Simulation summary

PBEsol run on ruthenium (Ru) [P63/mmc], ordered substitutional alloy with Ga occupying 1/16 of the Ru sites, P-6m2 Ru15Ga simulation cell, zero net charge finished: average lattice parameter a referred to the host unit cell = 2.695 Å, average c-axis length normalized to the host unit cell = 4.257 Å
PBEsol run on silicon (Si) [Fd-3m], ordered substitutional alloy with N occupying 1/16 of the Si sites, R3m Si15N simulation cell, zero net charge finished: average lattice parameter a referred to the host unit cell = 5.332 Å, average cell angle ⟨α⟩ in the parent-cell basis = 88.73 °, mean interaxial angle β of the host cell = 88.73 °, mean interaxial angle γ of the host cell = 88.73 °